First-principles data

LAK on r2SCAN geometries predicts that a Zn atom (bonded to 4 O; 2.62 Å from the defect) at an O vacancy with one H 2.3 Å away (charge -1; as H on metal; the missing O was bonded to 2 In and 1 Zn; the metals nearest to the vacant site are In at 1.6 Å, In at 1.8 Å, Zn at 2.3 Å, Zn at 2.8 Å and Zn at 3.3 Å) in a-InGaZnO (In:Ga:Zn = 2:1:2) (remark: such values missed their lab check; a learned potential made the glass; metals trap two of the electrons, and in HSE06 such forms are almost never as stable as charge +1) has a quadrupole coupling C_Q of ⁶⁷Zn of -14.4 MHz. r²SCAN gives cleavage fracture on (101̄0) planes in TaN [P6̄2m] (ε-phase structure, cut between atomic planes 1.50 Å apart, with Ta and N outermost on one side and Ta on the other) (remark: r2SCAN probably overstates the clean faces' magnetism) a largest atomic magnetic moment (at a rigid opening of 1.9 Å) of 0.40 μB, a largest atomic magnetic moment (at a rigid opening of 2.6 Å) of 0.41 μB, a largest atomic magnetic moment (at a rigid opening of 3.6 Å) of 0.43 μB and a largest atomic magnetic moment (rigidly separated, far apart) of 0.43 μB. r2SCAN+rVV10 on rescaled rev-vdW-DF2 geometries gives the outward P diffusion step at the Al₃Sc(111) surface terminated by Al and Sc (1.1 P atoms/nm², from its most stable site up to 2.15 Å deep to that on the surface) (remark: not checked against measurements; a host atom moved far off its site; metastable, as a structure with a displaced host atom lies over 1 eV lower; the saddle leads to a state with a displaced host atom) an overall barrier (without zero-point energy) of 0.18 eV. r2SCAN+rVV10 predicts that the etch step (*O)3Si(NH2) + HF(g) + HF(g) → (*O)2SiF(NH2) + *OH + HF(g) (HF breaking the Si-O back bond, with a second HF as the proton's relay) on α-cristobalite SiO2(101) with 4.9 NH2 per nm² (1.63 nm² cell) (remark: the surface is metastable, as it has a lower form) has a zero-point correction to the activation barrier (from the adsorbed state) of -0.01 eV, a zero-point correction to the transition-state energy (relative to the separated reactants) of 0.14 eV, a zero-point correction to the co-adsorption energy of both molecules before reaction of 0.16 eV and a zero-point correction to the reaction energy (from the separated reactants to the separated products) of 0.13 eV. HSE gives the Au-In pair (Au_Si–In_Si) in Si (charge +1, spin 1/2, about Cs symmetry, nucleus: Si with 3 Si at 2.33 to 2.37 Å and 1 Au at 2.43 Å, 4.15 Å from the atom with the most spin, mean of 2 alike) a net spin on the atom (in its Voronoi cell) of 0.074 electrons, a net s spin on the atom (in its PAW sphere) of 0.002 electrons, a net p spin on the atom (in its PAW sphere) of 0.025 electrons and a net d spin on the atom (in its PAW sphere) of 0.003 electrons. rev-vdW-DF2 predicts that the band of the Si-O stretch of O bonded to two Hf and Si (mixed with the symmetric N-C stretch of CH3 bonded to N; one mode per cell) at the reacting site after the step SiMe2(NMe2)2 → SiMe2(NMe2)* + NMe2* on adsorbate-free monoclinic HfO₂(1̄11) (1.3 nm² cell) (remark: the product may have lower forms) has a mean length of the stretching bonds of 1.645 Å. LAK on r2SCAN geometries predicts that an O atom (bonded to 1 Ga and 2 Zn at 1.82 to 1.97 Å) in amorphous Ga-Zn-O with Ga:Zn = 1:1 (defect-free, quenched sample 8) (remark: such values missed their lab check; a learned potential made the glass) has a quadrupole coupling C_Q of ¹⁷O of 4.89 MHz. rev-vdW-DF2 gives an ordered monolayer of the carboxylic acid C12H22O2 (R-COOH → RCOO* + H*, R = undec-10-enyl, H* on a surface anion) on clean TiO₂ anatase (101) (5.17 molecules per nm², 2 per cell) (remark: this kind of calculation missed its lab check; such changes were mostly too negative) a change in work function on coating (the step in the vacuum level, with no band bending) of -0.41 eV. HSE06 ΔSCF on r2SCAN geometries gives a Sc atom occupying a Ge lattice site (Sc_Ge) in tetragonal GeO₂ (charge -1, atom: Ge with 6 O at 1.84 to 1.93 Å, 2.9 Å from the defect) (remark: such values missed their lab check) a core-level Ge 2p binding-energy shift (relative to the perfect crystal) of -0.51 eV. r²SCAN predicts that an O atom (bonded to 1 In, 1 Ga and 2 Zn; 3.09 Å from the defect) at an O vacancy holding two H (charge 0; as one H on metal and a hydroxyl; the missing O was bonded to 3 In; nearest metals In at 2.0 Å, In at 2.2 Å, In at 2.3 Å, Zn at 3.0 Å and In at 3.2 Å) in amorphous InGaZnO4 (remark: such values missed their lab check; a learned potential made the glass; includes a lasting rearrangement of the glass) has a quadrupole coupling C_Q of ¹⁷O of -1.89 MHz and a field-gradient asymmetry η of 0.83. r2SCAN+rVV10 gives the reaction O-H* + InMe2(dmp) → O-InMe2* + NMe2Pr (first ligand exchange; dmp = 3-dimethylaminopropyl) on OH-covered bixbyite In₂O₃(111), bridging OH site density 3.4 per nm² (1.78 nm² cell) a Bader charge of the reacting H atom at the transition state of 0.41 e, a Bader charge of the reacting In atom at the transition state of 1.49 e, a Bader charge of the reacting C atom at the transition state of -0.31 e and a Bader charge of the reacting N atom at the transition state of -1.05 e. r²SCAN gives an interstitial Sc solute atom in hydrogen-containing amorphous silicon nitride (SiN:H, 20% H) (charge +1, mean over cells) (remark: the glass is a bond-switching model; the guest binds to a flaw of the glass in some cells) a Bader charge of Sc (at the start of migration) of 1.98 e, a net spin moment (at the start of migration) of 0.0 μB, a distance from Sc to its nearest atom (at the start of migration) of 2.03 Å and a strain energy of the glass (at the start of migration) of 5.86 eV. GGA-PBEsol gives the band of the symmetric Hf-O stretch of O bonded to two Al and Hf (mixed with the skeletal bend at Al bonded to six O; bend of OH bonded to two Al and Hf; one mode per cell) at the reacting site before the step O-H* + (O)2HfCl2* → (O)3HfCl* + HCl (earlier: HfCl4 binds at O-H and loses Cl as HCl, then the grafted group loses Cl as HCl to another O-H) on hydroxylated α-Al₂O₃(0001) surface with 15.3 bridging OH groups per nm² (1.4 nm² cell) a mean length of the stretching bonds of 1.902 Å. rev-vdW-DF2 gives HCOOH* dissociation to HCOO* and H* on the Rh(211) surface with 1.7 preadsorbed EtCp ligands per nm² (1.78 nm² cell) (remark: this method missed its lab check on clean surfaces' barriers; the clean surface's cell may differ in width) an energy of the transition state less that on the clean surface, both relative to the gas of -0.12 eV. ωB97X-D3(BJ) predicts that the reactant complex of the gas-phase protolysis Rh(CH2CHCH2)(CO)2 + PH3 → Rh(PH2)(CO)2 + CH3CHCH2 (singlet) has a H-C distance (bond that the reaction forms) of 3.46 Å and a H-C Mayer bond order (bond that the reaction forms) of 0.00. r2SCAN on HSE06 geometries gives the C-C pair (C_N–C_N) in AlN (charge -1, spin 1/2, about Cs symmetry, nucleus: Al with 1 C at 1.91 Å and 3 N at 1.91 to 1.93 Å, 1.91 Å from the atom with the most spin) (remark: the isotropic part lacks core polarization) an isotropic ²⁷Al hyperfine coupling a of 10.0 MHz and an axial ²⁷Al hyperfine coupling b (A∥ = a + 2b) of 1.90 MHz. r2SCAN on PBEsol geometries predicts that randomly distributed S_Al substitutional defects in Al [Fm3̄m] (12.0 per 100 lattice sites) (remark: the lattice partly rebuilt itself on relaxing; a cell changed shape, which a film might not allow) has a density of states at the Fermi level of 0.35 states/(eV atom). transition-state theory on PBEsol with r2SCAN+rVV10's prefactor gives a single adatom of W on Cu(111) with one quarter of its top-layer sites taken by Ti (remark: not checked against measurements; the adatom is metastable, as it's lower once it enters or rearranges the surface; the added element's arrangement is assumed; only a scale, as the barrier is under 3 kT) a rate per path of hopping in the easiest direction (100 °C) of 6.6e+10 s⁻¹, a rate per path of hopping in the easiest direction (250 °C) of 1.4e+11 s⁻¹ and a rate per path of hopping in the easiest direction (400 °C) of 2.1e+11 s⁻¹. PW6B95-D3(BJ)//ωB97X-D3(BJ) predicts that the reactant complex of the gas-phase protolysis MoOCl3 + (CH3)3CNH2 → MoO((CH3)3CNH)Cl2 + HCl (doublet) (remark: not checked against measurements) has an enthalpy at 298 K relative to the separated reactants of -143.4 kJ/mol. DD-RSH-CAM gives an Er atom occupying an Y lattice site (Er_Y) in rhombohedral YOF (remark: a charge may not be stable; the carriers may be the host's own; the host's gap may be too wide; 4f levels left out) a transition level above valence band (-1/-2) of 7.66 eV and a transition level below conduction band (-1/-2) of 0.86 eV. r²SCAN gives N on O's site in cubic La2O3 [Ia-3] (remark: this charge state isn't settled) a distance from the N atom to its nearest neighbour, La (charge 0) of 2.44 Å, a displacement of the N atom from the lattice site (charge 0) of 0.09 Å, a distance from the N atom to its nearest neighbour, La (charge -1) of 2.38 Å and a displacement of the N atom from the lattice site (charge -1) of 0.02 Å. r2SCAN on r2SCAN+rVV10 geometries gives a surface Ge atom (bonded to 3 Ge, and to N of the adsorbate; 0.4 Å below the adsorbate-free surface's top heavy atom; one of 3 alike) beside reacted Sn(NMe2)4 (split into C6H18N3Sn (on Ge) and C2H6N (on Ge)) on bare Ge(100) p(2×2) surface with tilted dimers (coverage 0.78 per nm²) (remark: other products may be lower) a Bader charge of Ge (ground state) of 0.53 e, a Bader charge of Ge (with the core hole, counting its charge) of 0.29 e and a range of the initial-state Ge 3d5/2 shifts over the like atoms (highest less lowest) of 0.28 eV. TASK gives a V_O+OH defect near the interface of a Si₄O₅N₂ layer on Si(001) (0.3 Å into the amorphous Si4O5N2 from interface 1) (remark: one site in one model; shallow levels aren't counted; a lower structure may be missing; its depth differs with its charge) a stable charge with the Fermi level at the VBM of Si of 0.00 e and a stable charge with the Fermi level at the CBM of Si of -1 e. optB88-vdW//rev-vdW-DF2 predicts that the reaction Co(tmeda)* → Co(CH3N(CH3)CH2CHN(CH3)CH3)* + H* on Co/Si-terminated CoSi2(110) (tmeda: tetramethylethylenediamine) (remark: this method puts whole depositions too far uphill) has a reaction energy (each species adsorbed separately) of -0.29 eV.